Calculated properties

amorphous InGaZnO4 with a surface OH density of 6.9 nm⁻², band of the bend of OH bonded to Ga (the higher in wavenumber of 2 such; one mode per cell) at the reacting site before the step O-ZrCl3* + H2O → O-ZrCl2(OH)* + HCl (earlier: ZrCl4 binds at O-H and loses Cl as HCl), 1.2 nm² surface cell / rev-vdW-DF2 (remark: not checked against measurements; one small patch, and a learned potential made the glass; other bonds also changed, which the equation doesn't show) / IR intensity per cell with the field normal to the surface 15 km/mol
inverse spinel SnZn2O4 (P4122), interstitial titanium atom / r²SCAN (remark: the spin is unsure; a lower state may be missing) / number of unpaired electrons in the +3 charge state 1
reaction ScCp2Cl* → Sc(cyclo[CCHCHCHCH])CpCl* + H* on Al/Sc-terminated Al3Sc(111) precovered with 10.3 Sc per nm², supercell area of 2.03 nm² / rev-vdW-DF2 (remark: this method missed its lab check on clean surfaces' barriers; the surface itself rearranges) / saddle-point energy with respect to the gaseous reactant -3.18 eV
α-Al2O3 (R-3c), calcium on the aluminum site neighboring chlorine on the oxygen site, q = +1, S = 1/2, approximately C1 symmetry / HSE06 / sum of Al atomic spin populations -0.01 electrons / sum of Ca atomic spin populations 0.02 electrons / sum of Cl atomic spin populations 0.00 electrons / sum of O atomic spin populations 1.00 electrons
initially bare ZrN(100), after adsorbing 28.6 O per nm², 0.84 nm² cell / r2SCAN+rVV10 (remark: a rebuilt layer, which a real surface needn't reach; from a provisional projection; its electronic state is in doubt; the slab may be too thin) / ICOHP before modification, averaged over the intact back bonds between N and lifted surface Zr bound to 5 added O -3.58 eV / bond-averaged ICOHP after modification between a lifted surface Zr bound to 5 added O and the N neighbours to which it is still back-bonded -5.34 eV
Ba-substituted Ruddlesden-Popper Sr4Ti3O10 (2 Ba on Sr sites per 2 f.u.), lowest arrangement found, stress-free, space group Cm, the ideal Ruddlesden-Popper cell's axes a ≤ b / r2SCAN+rVV10 (remark: not checked against measurements; functionals disagree on whether it's polar; the cell is polar, so this may be a frozen ferroelectric's response; includes local shifts around the defects) / ionic polarisation (point-charge model, formal valences) 2.4 μC/cm²
Zr (P63/mmc), sodium diffusion via vacancies, replacing zirconium, with a zirconium-site vacancy as its partner / optB86b-vdW on r2SCAN geometries (remark: the same calculation in r2SCAN missed its lab check on differences between solutes) / activation energy for diffusion including vacancy formation, thermal equilibrium vacancies 2.63 eV / activation energy for diffusion with a frozen-in vacancy concentration 0.46 eV
amorphous 2:3:1 indium-gallium-zinc oxide, In atom (neighbours O at 2.07, 2.19, 2.24, 2.29, 2.48 and 2.63 Å; H at 1.91 Å; nearest metal Ga at 3.20 Å; 1.91 Å from the defect) at an O vacancy holding one H (charge +1; as H on metal; the missing O was bonded to 3 In and 1 Ga; nearest metals In at 2.3 Å, In at 2.4 Å, Ga at 2.4 Å, In at 2.5 Å and Ga at 2.8 Å) / LAK ΔSCF on r2SCAN geometries (remark: not checked against measurements; a learned potential made the glass; without the cell's charged background, about 0.2 eV higher per unit of positive charge) / In 3d BE shift vs. mean In BE of the defect-free film 0.10 eV
interstitial H near the interface of HfO2/SiO2 on Si(110), 1.8 Å into the amorphous SiO2 from interface 1, the upper (110) face of Si against SiO2, bonded to 1 O at charge +1, bonded to 1 Hf + 1 Si at charge -1 / TASK (remark: one site in one model; a metastable level in HSE06; the H stays a proton, with its electrons on the stack's own atoms; the same calculation in HSE06 missed its lab check) / +1/0 trap level above the silicon valence band edge 0.97 eV
hydroxylated m-HfO2(001) slab with 7.6 bridge-bonded OH per nm² of surface, surface O atom (bonded to 2 Hf; accepting an H bond from O; 0.9 Å below the adsorbate-free surface's top heavy atom) beside the adsorbed product of the step O-H* + O-HfCl3* → (O)2HfCl2* + HCl (earlier: HfCl4 binds at O-H and loses Cl as HCl), coverage = 0.95/nm2 / r2SCAN ΔSCF on r2SCAN+rVV10 geometries (remark: its lab check passed, but had no case like this; the product may have lower forms) / O 1s binding energy (referenced to the vacuum level of the adsorbate-free surface, calibrated to one measured line) 534.61 eV / ΔEB(O 1s) relative to the substrate line -0.70 eV / O 1s XPS shift due to initial-state effects, measured from the substrate's own peak -0.79 eV / final-state contribution to the O 1s core-level shift relative to the substrate peak 0.09 eV
ideal fcc Cu crystal, T = 0 K, pulled ⊥ (335), fixed transverse lattice, no shear, minimal cell (no slip possible), σ > 0 in tension / PBEsol / normal stress at 30% strain 23.8 GPa / normal stress at 33% strain 23.2 GPa
WSi2 (I4/mmm), Be dissolved, element-rich limits at μi = μi(pure element) or where a vacancy formation energy reaches zero, other compounds neglected / optB86b-vdW on r2SCAN geometries (remark: not checked against measurements; may not be converged with the cell's size; this route is in doubt) / equilibrium interstitial diffusion activation energy Q in the W-rich limit, measured from its lowest-energy site 5.31 eV / equilibrium interstitial diffusion activation energy Q in the Si-rich limit, measured from its lowest-energy site 4.85 eV
polar orthorhombic (Pca21) ZrO2 with Sn on 6.25% of the cation sites, (001) film at -2% biaxial strain, one quasi-random Zr30Sn2O64 cell, uniform polarization reversal with the polar and spacer layers swapping roles / LDA (remark: not checked against measurements) / ferroelectric switching barrier 38.1 meV per formula unit / ΔE between final and initial polarization states, E_final − E_initial, with dopants kept on their original sites 0.0 meV per formula unit / c-axis spontaneous polarization, half the polarization change on switching 60.9 μC/cm²
1st TS of Ge-O scission in GeO2 wet etching (etchant H3PO4, water solvent, cluster model Ge(OH)3-OGe(OH)3), 2 further explicit waters, etchant at 1 mol/L, associative path; at this point: Ge-O forms / ωB97M-V/SMD//B3LYP-D4 / Wiberg bond index (WBI) for the Ge-O bond to the departing group 0.69 / IAO net charge q(Ge) of the central atom 1.77 e / net atomic charge of the leaving O from IAO population analysis -0.91 e / Ge-O WBO (bond being formed) 0.13
amorphous SiO2 terminated with 2.1 OSiMe3 and 2.1 OH per nm², O atom (in C3H6O; bonded to C, and to Si of the surface) of reacted acetone (turned into C4H9O (with CH3 from the slab, on Si)), coverage = 0.69/nm2 / PBEsol ΔSCF on r2SCAN+rVV10 geometries (remark: not checked against measurements; one small patch, and a learned potential made the glass; the surface is metastable, as it has a lower form; other products may be lower) / core-level O 1s binding-energy shift (relative to O bonded to C in gaseous acetone) -1.36 eV
indium gallium oxide (amorphous, 1 In per 2 Ga), O atom (bonded to 2 In and 2 Ga at 1.86 to 2.55 Å), non-defective cell, melt-quench realization 8 / r2SCAN with semicore states (remark: such values missed their lab check; a learned potential made the glass) / C_Q (e²qQ/h) of ¹⁷O 4.05 MHz
a-WO3, reaction W-O + H2S → W-SH + H-O of one molecule with one W-O bond, for one 1.94 Å W–O bond chosen for its low-energy transition state, attacked W coordinated by 5 O, leaving O by 2 W, W–O–W angle 105° / transition-state theory on r2SCAN+rVV10 (remark: not checked against measurements; a learned potential made the glass; other bonds change too; its cells are open ones, with large voids; the search is unsure in glasses with a metal; the attacked bond doesn't fully break; counted from a lower form of the glass; no tunnelling or back reaction) / common logarithm of the rate per bond in s⁻¹ at sorption equilibrium with 1 bar of gas at 400 °C 6.4 / common logarithm of the rate per bond in s⁻¹ at sorption equilibrium with 1 bar of gas at 900 °C 5.9
gallium zinc oxide (amorphous, 5 Ga per 1 Zn), O atom (neighbours Ga at 1.93 Å (which has 4 O), Ga at 1.95 Å (5 O), Ga at 1.95 Å (3 O), Zn at 2.37 Å (6 O); 2.67 Å from the defect) at an O vacancy (charge 0; the missing O was bonded to 3 Ga; nearest metals Ga at 1.5 Å, Ga at 1.6 Å, Ga at 2.8 Å, Ga at 3.1 Å and Ga at 3.7 Å) / r2SCAN with a full core hole (remark: such values missed their lab check; a learned potential made the glass) / oxygen K-edge absorption threshold shift ΔE relative to the same atom in the absence of the defect 0.19 eV / O K-edge XAS centroid shift vs. the same atom in the defect-free structure -0.11 eV
Hf0.25Zr0.75O2 in the antipolar Pbca structure with a cation-site Ti doping level of 6.25%, zero stress, one Zr23Hf7Ti2O64 special quasirandom structure (SQS) / LDA (remark: not checked against measurements) / min(apc, bpc, cpc) 4.957 Å / middle pseudocubic lattice parameter 5.008 Å / longest pseudocubic lattice parameter 5.186 Å
ordered Mg0.25Zn0.75Se (P-43m), silicon on the selenium site, atomically ordered alloy / HSE06 (remark: a charge may not be stable; the host's gap may be too narrow) / E(-/2-) - E_VBM 2.53 eV / E_CBM - E(-/2-) 0.11 eV
4H-SiC (P63mc), P on Si's site next to interstitial O, 4H polytype, charge -1, Cs symmetry, atom: the defect's P, with 1 O and 4 C as neighbours / r²SCAN / Einstein frequency along the stiffest axis (all other atoms fixed) 509 1/cm / middle principal Einstein frequency of the atom with the rest of the lattice held fixed 501 1/cm / lowest vibrational wavenumber from the single-atom partial Hessian (all other atoms frozen) 460 1/cm
S substituting for Si at the coincidence interface of tetragonal MoSi2(110) with TiN(001), one impurity atom per 1.06 nm², near-coincidence match of 6:12 surface cells, in-plane rotation 1.7°, misfit accommodated by straining TiN 2.7% and -3.8% / PBEsol (remark: the same calculation in r2SCAN missed its lab check; an idealized interface, with no sites tried inside the TiN) / Rice-Wang change in work of separation per solute atom, solute on the TiN fracture surface (negative if embrittling) 1.02 eV
rutile GeO2, technetium on the germanium site, charge +2, spin 1/2, about D2h symmetry, nucleus: Tc with 6 O at 1.88 Å, part of the defect and with the most spin / HSE06 (remark: transition-metal guests' couplings missed their lab check; the orbital term is left out, and may be large) / isotropic ⁹⁹Tc hyperfine coupling a -251 MHz / ⁹⁹Tc dipolar hyperfine constant b (A∥ = a + 2b) -136 MHz
Al2O3 on In3GaZn2O8 (both amorphous), Al atom (bonded to 4 O at 1.73 to 1.83 Å; 2.4 Å from the defect's centre; 0.8 Å into the amorphous Al2O3 from the interface) at an O vacancy with added H (charge +3; 1.2 Å into the amorphous In3GaZn2O8 from the interface) in a stack / PBEsol ΔSCF on HSE06 geometries (remark: atoms' shifts narrowly missed their lab check; one small model of the interface; includes a wider rearrangement of the stack; atoms move off their sites; the passivant doesn't stay bonded at the defect; the frozen core made Al's shifts 12% off in test molecules) / ΔBE (Al 2p, same atom, with defect minus without) 1.81 eV / Al 2p binding-energy shift excluding final-state screening, vs. the same atom with no defect 1.70 eV / Al 2p chemical shift due to final-state effects, relative to the same atom in the defect-free system 0.11 eV
Mo2C (Pbcn), Os dissolved, element-rich limits at μi = μi(pure element) or where a vacancy formation energy reaches zero, other compounds neglected / PBEsol on r2SCAN geometries (remark: the same calculation in r2SCAN missed its lab check) / activation energy for Mo-vacancy-mediated diffusion at equilibrium under Mo-rich conditions, referenced to the most stable site 5.42 eV / activation energy for Mo-vacancy-mediated diffusion at equilibrium under C-rich conditions, referenced to the most stable site 5.12 eV
In on Si's site near the interface of amorphous SiO2 on amorphous InGaZnO4, 0.2 Å into the amorphous SiO2 from interface 1, at a site bonded to 4 O / HSE06 (remark: one site in one model; this method missed its lab check) / A_iso(17O) of the atom with the highest spin population, q = 0 -26.0 MHz
amorphous 1:4:1 indium-gallium-zinc oxide, O atom (of a hydroxyl; neighbours Ga at 1.97 Å (which has 5 O), Ga at 2.08 Å (5 O), Ga at 2.11 Å (5 O); H at 0.990 Å; 0.99 Å from the defect) at interstitial H (charge -1; as a hydroxyl; nearest metals Ga at 2.3 Å, Ga at 2.5 Å, Ga at 2.5 Å, Ga at 2.6 Å and Ga at 2.7 Å) / r2SCAN ΔSCF (remark: a learned potential made the glass; it may ionize in a larger cell; metals trap two of the electrons, and in HSE06 such forms are almost never as stable as charge +1; without the cell's charged background, about 0.2 eV higher per unit of positive charge) / O 1s BE shift vs. mean O BE of the defect-free film 1.24 eV
Si3H8* → SiH3SiHSiH3* + H* on F-precovered, Si-terminated NbSi2(10-12) (16.3 F/nm²), supercell area of 1.53 nm² / harmonic transition-state theory on rev-vdW-DF2 (remark: this method missed its lab check on clean surfaces' barriers; the layer has a lower arrangement that the search missed; the surface itself rearranges; counts from the reactant's rearranged layer; may include a further rebuilding of the surface) / log10 of the probability of reaction per impinging gas molecule at 300 °C, provided the layer does not block it -10.0
As at the bcc Mo Σ9 (114)[1-10] symmetric tilt GB, solute on the Mo site 1.3 Å away from the interface plane, boundary area of 0.84 nm² per solute atom / r²SCAN (remark: this method missed its lab check) / E_seg relative to a substitutional site in bulk Mo (negative if bound) -1.02 eV
formation of PtH(CH3O)(CH3)2(CO)2 from Pt(CH3)2(CO)2 and CH3OH by gas-phase oxidative addition / PBE0-D3(BJ)//ωB97X-D3(BJ) (remark: the same calculation in ωB97M-V missed its lab check on transition metals' reaction enthalpies; the path may end in a higher isomer of the product) / enthalpy of reaction at 298 K 132.2 kJ mol⁻¹
a-SiCN:H with 21 at.% H (modeled as Si46N32C26H28), reaction Si-N + H2 → Si-H + H-N of one molecule with one Si-N bond, for one representative 1.79 Å Si–N bond, attacked Si coordinated by 4 N, leaving N by 3 Si, at 115° and 124° to the breaking bond / transition-state theory on r2SCAN+rVV10 (remark: not checked against measurements; the glass is a bond-switching model; no tunnelling or back reaction) / log10 of the pre-exponential factor in s⁻¹ at 25 °C, including the zero-point contribution 13.2 / log10 of the pre-exponential factor in s⁻¹ at 400 °C, including the zero-point contribution 12.8 / log10 of the pre-exponential factor in s⁻¹ at 900 °C, including the zero-point contribution 12.6
a-TiSi2O6, one Cl2 molecule, at the minimum-energy site of one simulation cell, centre 2.7 Å from the closest atom of the guest-free glass, closest contact Cl···Ti = 2.76 Å / r2SCAN on r2SCAN+rVV10 geometries (remark: not checked against measurements; a learned potential made the glass; bonds of the glass change; for the intact gas, which may also react with the glass; counted from a lower form of the glass) / incorporation energy E_inc (free-gas reference, negative means bound) 0.49 eV